With r2SCAN with HSE06 band edges, we obtain for O vacancy in SrTiO3 (Imma) (site 8g at 0.25 0.51 0.25) (remark: further charges may be stable; By its imaginary polar vibration the perfect crystal would distort at 0 K, and these numbers are for the undistorted form) a transition level above valence band (+2/+1) of 3.38 eV, a transition level below conduction band (+2/+1) of 0.00 eV, a transition level above valence band (+1/0) of 3.38 eV and a transition level below conduction band (+1/0) of 0.00 eV.